First-principles data

Compound  Symmetry  Theory  Ratio of electrical conductivity to relaxation time at 900 K without doping [×10¹⁸ per Ω m s]
AgZn2F5  Cmcm  r²SCAN+SOC  0.00017